[DFT (LDA)] YAgOSe in No. 166: effective mass of electrons = 0.28 m₀
[DFT-PBEsol] CuAg₃Bi₂O₆ in No. 7 (remark: doubtful: the cell and its end members may not have kept one structure): energy of mixing ΔE_mix (reference states: Ag₂BiO₃ and Cu₂BiO₃, both in space group Pc) = 14.31 meV atom⁻¹
[DFT (LDA)] (010) GeSiO₄ surface in No. 65, 15.3 Å thick film: electron affinity (EA) = 5.48 eV
[DFT-HSE06] La₅Ru₂ in No. 2: near-Fermi-level density of states (DOS, window half-width ≈ 0.4 eV) = 0.744 states/eV per atom
[r²SCAN+D3(BJ)-ATM] InGaTe₃ in No. 14, silicon atom occupying a gallium lattice site (Si_Ga), site fraction 1/8: calculated maximum gap around the Fermi energy = 0.836 eV, calculated HOMO-LUMO energy gap ΔE_HL = 0.000 eV
[optB88-vdW] HfTaVC₂ in No. 160, silicon atom occupying a carbon lattice site (Si_C) (next to 3 Ta and 3 V), site fraction 1/14 (remark: doubtful: it includes the strain energy of another functional's geometry): ΔE_sub = 3.12 eV
[PET-OMat-S (machine-learned potential)] SrCo2Al9 in P6/mmm, Fe substituting for Co, 1 in 4: ΔE_sub = 0.55 eV
[MS-PBEl] Y₃Pd₈Cu in No. 8, neutral palladium-site vacancy (V_Pd) (site 2 of 4), simulation box of 36 atoms: near-Fermi-level density of states (DOS, window half-width ≈ 0.4 eV) = 0.500 states/eV per atom